Calculated properties

r2SCAN run on CuZnGa3 in C2/m finished: Cu–Ga nearest-neighbor distance = 2.45 Å, Cu–Zn nearest-neighbor distance = 2.47 Å
r2SCAN run on Zr2RhCu in P21/m, No. 11 finished: Zr–Rh nearest-neighbor distance = 2.71 Å, Rh–Cu nearest-neighbor distance = 2.73 Å
r2SCAN run on Cu5ZnGe in C2/c, No. 15 finished: Cu–Ge nearest-neighbor distance = 2.38 Å, Cu–Zn nearest-neighbor distance = 2.42 Å, first-neighbor distance r(Cu–Cu) = 2.48 Å
r2SCAN run on HfMnGe in Pnma finished: Mn–Ge nearest-neighbor distance = 2.51 Å, Hf–Ge nearest-neighbor distance = 2.76 Å
r2SCAN run on Rb2TlRhF6 in Fm-3m, No. 225 finished: Rh–F nearest-neighbor distance = 1.99 Å, Tl–F nearest-neighbor distance = 2.56 Å, Rb–F nearest-neighbor distance = 3.23 Å
r2SCAN+rVV10 run on KNbOBr2Cl2 in C2, No. 5 finished: Nb–O nearest-neighbor distance = 1.76 Å, Nb–Cl nearest-neighbor distance = 2.41 Å, Nb–Br nearest-neighbor distance = 2.55 Å, K–Cl nearest-neighbor distance = 3.20 Å
r2SCAN run on La5AuAl19 in I4mm, No. 107 finished: Au–Al nearest-neighbor distance = 2.50 Å, first-neighbor distance r(Al–Al) = 2.55 Å, La–Al nearest-neighbor distance = 3.27 Å
r2SCAN run on NbMn2B4 in Immm finished: first-neighbor distance r(B–B) = 1.79 Å, Mn–B nearest-neighbor distance = 2.16 Å, Nb–B nearest-neighbor distance = 2.38 Å
r2SCAN+rVV10 run on C12H9BrClN3O3 in Cc, No. 9 finished: C–Br nearest-neighbor distance = 1.84 Å
r2SCAN+rVV10 run on Nb2F13 in P-1, No. 2 finished: first-neighbor distance r(F–F) = 1.40 Å, Nb–F nearest-neighbor distance = 1.83 Å
r2SCAN run on Nb2WPd in Cmmm finished: first-neighbor distance r(Nb–Nb) = 2.76 Å, first-neighbor distance r(Pd–Pd) = 2.76 Å, first-neighbor distance r(W–W) = 2.76 Å
r2SCAN+rVV10 run on BiAsO3 in P21/c, No. 14 finished: As–O nearest-neighbor distance = 1.78 Å, Bi–O nearest-neighbor distance = 2.18 Å
r2SCAN+rVV10 run on Rb2LaDySe4 in P2/m, No. 10 finished: Dy–Se nearest-neighbor distance = 2.89 Å, La–Se nearest-neighbor distance = 3.00 Å, Rb–Se nearest-neighbor distance = 3.39 Å
r2SCAN+rVV10 run on Cs3AuO in P63/mmc, No. 194 finished: Cs–O nearest-neighbor distance = 2.77 Å, Cs–Au nearest-neighbor distance = 3.85 Å
r2SCAN+U run on AgNiPdF6 in P42nm, No. 102 finished: Ni–F nearest-neighbor distance = 1.97 Å, Pd–F nearest-neighbor distance = 2.09 Å, Ag–F nearest-neighbor distance = 2.15 Å
r2SCAN run on NaThCoH6 in F-43m finished: Co–H nearest-neighbor distance = 1.68 Å, Na–H nearest-neighbor distance = 2.47 Å, Th–H nearest-neighbor distance = 2.47 Å